{"formula": "monoclinic La4NAsSb2", "sg": "P2/m", "xc": "DFT (PBEsol)", "near-Fermi-level density of states (DOS, window half-width ≈ 0.2 eV) [states/eV per atom]": 0.291, "polycrystalline shear modulus in the Voigt-Reuss-Hill approximation [GPa]": 21.19, "Hill Young's modulus EH [GPa]": 57.85, "ν (Hill average)": 0.365, "polycrystalline longitudinal sound velocity [km/s]": 3.885, "polycrystalline transverse sound velocity [km/s]": 1.790}
{"formula": "Zr5Ni3", "sg": "P4/mmm", "case": "on the lattice of Ti5Ni3", "xc": "r2SCAN meta-GGA", "near-Fermi-level density of states (DOS, window half-width ≈ 0.2 eV) [states/eV per atom]": 0.817}
{"formula": "orthorhombic TiAg", "sg": "Pmma", "case": "under biaxial strain of +1.2% in the (010) plane", "xc": "r2SCAN meta-GGA", "near-Fermi-level density of states (DOS, window half-width ≈ 0.2 eV) [states/eV per atom]": 0.721, "average vF [10⁵ m/s]": 3.959, "spin polarization near the Fermi level [%]": 0.38, "largest on-site spin moment [Bohr magnetons]": 1.184, "mean in-plane normal stress in the tension-positive convention [GPa]": 1.927}
{"formula": "Ni2MgSb", "sg": "Fm-3m", "xc": "BEEF-vdW", "near-Fermi-level density of states (DOS, window half-width ≈ 0.2 eV) [states/eV per atom]": 0.451, "average vF [10⁵ m/s]": 5.920}
{"formula": "cubic Nb3Rh", "sg": "Fm-3m", "xc": "HSEsol", "near-Fermi-level density of states (DOS, window half-width ≈ 0.2 eV) [states/eV per atom]": 0.475, "average vF [10⁵ m/s]": 3.826}
{"formula": "orthorhombic Ru2Cu2Zn3Cd", "sg": "Fmmm", "case": "under biaxial strain of +2% in the (001) plane", "xc": "AM05", "near-Fermi-level density of states (DOS, window half-width ≈ 0.2 eV) [states/eV per atom]": 0.465, "ΔE vs. the undeformed cell [meV/atom]": 9.841, "mean in-plane normal stress in the tension-positive convention [GPa]": 5.063}
{"formula": "tetragonal BaRh2Sn2", "sg": "I4/mmm", "xc": "HSE06 hybrid DFT", "near-Fermi-level density of states (DOS, window half-width ≈ 0.2 eV) [states/eV per atom]": 0.288}
{"formula": "tetragonal SrZn2GaSi", "sg": "I4mm", "xc": "DFT (PBEsol)", "near-Fermi-level density of states (DOS, window half-width ≈ 0.2 eV) [states/eV per atom]": 0.238, "polycrystalline shear modulus in the Voigt-Reuss-Hill approximation [GPa]": 50.19, "Hill Young's modulus EH [GPa]": 120.8, "C11 [GPa]": 126.8, "C12 [GPa]": 28.09, "C13 [GPa]": 42.22}
{"formula": "hexagonal Mg3CuGa3Ge2", "sg": "P-62m", "xc": "r2SCAN meta-GGA", "near-Fermi-level density of states (DOS, window half-width ≈ 0.2 eV) [states/eV per atom]": 0.255}
{"formula": "orthorhombic PtAl7", "sg": "Fmmm", "xc": "r2SCAN meta-GGA", "near-Fermi-level density of states (DOS, window half-width ≈ 0.2 eV) [states/eV per atom]": 0.299}
{"formula": "Ta3V3CN2", "sg": "P3m1", "xc": "r2SCAN+SOC", "near-Fermi-level density of states (DOS, window half-width ≈ 0.2 eV) [states/eV per atom]": 0.502}
{"formula": "monoclinic AgTaWMo", "sg": "Pm", "xc": "DFT-LDA", "near-Fermi-level density of states (DOS, window half-width ≈ 0.2 eV) [states/eV per atom]": 0.793, "average vF [10⁵ m/s]": 3.527}
{"formula": "orthorhombic CaCuGa2Si", "sg": "Imm2", "xc": "HSE06 hybrid DFT", "near-Fermi-level density of states (DOS, window half-width ≈ 0.2 eV) [states/eV per atom]": 0.167}
{"formula": "Ba2PdAuP2", "sg": "P-6m2", "case": "at 4 GPa", "xc": "DFT-LDA", "remark": "doubtful: the average over energy may be far from the value at the Fermi level itself, and can even change the other way", "near-Fermi-level density of states (DOS, window half-width ≈ 0.2 eV) [states/eV per atom]": 0.236}
{"formula": "Nb4GeSiN2", "sg": "P-6m2", "xc": "WC", "near-Fermi-level density of states (DOS, window half-width ≈ 0.2 eV) [states/eV per atom]": 0.479}
{"formula": "monoclinic HfSnSe4", "sg": "C2/m", "case": "fixed HfSnS4 cell", "xc": "BEEF-vdW", "near-Fermi-level density of states (DOS, window half-width ≈ 0.2 eV) [states/eV per atom]": 0.221}
{"formula": "orthorhombic ZrSi2", "sg": "Cmcm", "case": "+3% strain applied along the [100] axis", "xc": "r2SCAN meta-GGA", "near-Fermi-level density of states (DOS, window half-width ≈ 0.2 eV) [states/eV per atom]": 0.257, "ΔE vs. the undeformed cell [meV/atom]": 9.469, "σ (uniaxial, tension positive) [GPa]": 5.944}
{"formula": "tetragonal RhSn2", "sg": "I4/mcm", "case": "under biaxial strain of +2% in the (001) plane", "xc": "HISS", "near-Fermi-level density of states (DOS, window half-width ≈ 0.2 eV) [states/eV per atom]": 0.264, "mean in-plane normal stress in the tension-positive convention [GPa]": 5.158}
{"formula": "Ti3RuCN3", "sg": "P4mm", "case": "on the lattice of Ti3NbCN3", "xc": "vdW-DF2", "near-Fermi-level density of states (DOS, window half-width ≈ 0.2 eV) [states/eV per atom]": 0.458}
{"formula": "tetragonal WAuNi2", "sg": "I-4m2", "xc": "HSE06 hybrid DFT", "near-Fermi-level density of states (DOS, window half-width ≈ 0.2 eV) [states/eV per atom]": 0.509, "average vF [10⁵ m/s]": 4.084}
{"formula": "trigonal Ba2Cu", "sg": "P-3m1", "xc": "HISS+SOC", "near-Fermi-level density of states (DOS, window half-width ≈ 0.2 eV) [states/eV per atom]": 0.859, "average vF [10⁵ m/s]": 4.147}
{"formula": "orthorhombic NbRuIrCu", "sg": "Pmmm", "xc": "DFT-LDA", "near-Fermi-level density of states (DOS, window half-width ≈ 0.2 eV) [states/eV per atom]": 0.921, "average vF [10⁵ m/s]": 2.879}
{"formula": "orthorhombic TaGeSi", "sg": "F222", "xc": "DFT (PBEsol)", "near-Fermi-level density of states (DOS, window half-width ≈ 0.2 eV) [states/eV per atom]": 0.337, "directionally averaged bare plasma frequency [eV]": 4.135, "bulk resistivity × MFP, directional mean [10⁻¹⁶ Ω m²]": 16.77}
{"formula": "tetragonal SrAgSi3", "sg": "I4mm", "xc": "DFT (PBEsol)", "near-Fermi-level density of states (DOS, window half-width ≈ 0.2 eV) [states/eV per atom]": 0.229, "directionally averaged bare plasma frequency [eV]": 5.256, "in-plane Drude plasma frequency [eV]": 6.168, "Drude plasma energy ħω_p along the c axis [eV]": 2.606, "bulk resistivity × MFP, directional mean [10⁻¹⁶ Ω m²]": 17.86, "ab-plane ρ × λ [10⁻¹⁶ Ω m²]": 13.45}